Formula & Space group & Case & Functional & Remark & Result \\
\hline
CoPdNi2 & P3m1 & (11-20) surface, 6.4 Å film & DFT (PBEsol) & - & average distance from each atom to its closest neighbor 2.395 Å; z_max − z_min of the slab's atomic positions 5.509 Å; shortest interatomic distance 2.319 Å \\
Ti4CoCu3 (100) surface & No. 107 & 10.7 Å film & r2SCAN meta-GGA & - & average distance from each atom to its closest neighbor 2.458 Å; z_max − z_min of the slab's atomic positions 8.626 Å; shortest interatomic distance 2.225 Å \\
Zr2CoNiSb2 & I-42d & (110) surface, 6.4 Å film & r2SCAN meta-GGA & - & average distance from each atom to its closest neighbor 2.543 Å; z_max − z_min of the slab's atomic positions 4.585 Å; shortest interatomic distance 2.462 Å \\
InSe2 & No. 12 & two-dimensional structure, 1 layer & HSE06+D3 & - & average distance from each atom to its closest neighbor 2.542 Å; separation of the outermost nuclei along the surface normal 8.037 Å; unit-cell parameter a 3.903 Å; b-axis lattice constant 7.281 Å \\
RuRhCoAl3 (11-20) surface & No. 156 & 8.3 Å film & r2SCAN meta-GGA & - & average distance from each atom to its closest neighbor 2.491 Å; z_max − z_min of the slab's atomic positions 6.272 Å; shortest interatomic distance 2.440 Å \\
platinum monosilicide & - & thin (100)-oriented layer, about 8 Å thick, with Ge for the outermost Si & DFT (PBEsol) & - & average distance from each atom to its closest neighbor 2.431 Å; separation of the outermost nuclei along the surface normal 7.699 Å; shortest interatomic distance between a substituted site and the remainder of the film 2.495 Å \\
platinum dialuminide & - & thin (311)-oriented layer, about 7 Å thick, with Ni for the outermost Al & DFT (PBEsol) & - & average distance from each atom to its closest neighbor 2.453 Å; separation of the outermost nuclei along the surface normal 5.463 Å; shortest interatomic distance between a substituted site and the remainder of the film 2.405 Å \\
ZrTiMn4 & P-3m1 & (10-10) surface, 4.1 Å film & DFT (PBEsol) & doubtful: the cells may be in different spin or electronic states, so their differences needn't come from the stated change & average distance from each atom to its closest neighbor 2.395 Å; shortest interatomic distance 2.127 Å \\